- cubic BaPtSi (space group P213, no. 198), Si_Pt^{0} defect, supercell size: 24 atoms, reference: pure elements: DFT (PBE) formation energy E_f 1.99 eV
- trigonal ordered In0.5Ga0.5S0.25Se0.75 (space group P3m1, no. 156), Se_S^{0} defect, (0001) biaxial strain ε = +1% (indexed on the ordered crystal's axes), 32 atoms per cell, elemental reference states: r2SCAN+D4+SOC (remark: doubtful: it includes the strain energy of another functional's geometry) formation energy E_f 0.08 eV
- rhombohedral BiSbSeTe2 (space group R3m, no. 160), V_Bi^{0} defect, (0001) biaxial strain ε = +2.4%, 35-atom cell, relative to the pure elements: MACE-MPA-0+D3(BJ) (machine-learned potential) formation energy E_f 1.69 eV
- monoclinic Ga2AlAsSb2 (space group Cm, no. 8), Al_i^{0} defect, supercell size: 36 atoms, reference: pure elements: SevenNet-l3i5 (machine-learned potential) formation energy E_f 1.05 eV
- δ-MoN (space group P63mc, no. 186), V_N^{0} defect (site 2 of 2), in the molybdenum-rich limit, using a cell of 32 atoms: PET-OMat-S (machine-learned potential) formation energy E_f 1.02 eV
- triclinic Ba2SrSi6 (space group P-1, no. 2), Sr_i^{0} defect, supercell size: 36 atoms, reference: pure elements: DFT (PBE) (remark: doubtful: it includes the strain energy of another functional's geometry) formation energy E_f 4.49 eV
- trigonal ScIn2Al3N6 (space group P3m1, no. 156), O_i^{0} defect, supercell size: 36 atoms, reference: pure elements: MACE-MPA-0 (machine-learned potential) formation energy E_f -1.10 eV
- trigonal Sc2Ge2Te5 (space group P-3m1, no. 164), V_Sc^{0} defect, supercell size: 36 atoms, reference: pure elements: MACE-MPA-0 (machine-learned potential) (remark: doubtful: it includes the strain energy of another functional's geometry) formation energy E_f 3.62 eV